crystal & space group & case & method & remark & result \\
\hline
thiospinel nickel cobalt sulfide(111) slab & - & terminated by Ni over 3 S & r2SCAN meta-GGA & - & work function φ 5.50 eV \\
NdPS(001) slab & Pnma & terminated by S over S and Nd & r2SCAN meta-GGA & - & surface energy σ 0.53 J m⁻² \\
molybdenite (molybdenum disulfide) & P6$_{3}$/mmc & v$_\text{S}$-W$_\text{Mo}$ & r2SCAN meta-GGA & - & E$_{b}$ for W$_\text{Mo}^{0}$ + v$_\text{S}^{0}$ → (W$_\text{Mo}$–v$_\text{S}$)$^{0}$ (isolated defects minus complex) -0.03 eV; E$_{b}$ for W$_\text{Mo}^{0}$ + v$_\text{S}^{-}$ → (W$_\text{Mo}$–v$_\text{S}$)$^{-}$ (isolated defects minus complex) -0.05 eV \\
K$_{4}$Na$_{2}$Si$_{6}$O$_{15}$ & C2/c & Tb$_\text{Na}$ defect, in the growth regime where the defect forms most readily & r2SCAN with HSE06 band edges & further charges may be stable & formation energy at the VBM for charge state +2 -6.56 eV \\